Computed values

With PBE, we obtain for ordered InSb0.75As0.25 [P-43m] an enthalpy of mixing ΔH_mix from the F-43m end members InAs and InSb of 14.92 meV atom⁻¹.

With MACE-MPA-0 (machine-learned potential), we obtain for ordered Sn0.5Si0.5O2 [C2] an enthalpy of formation of -2.21 eV/atom.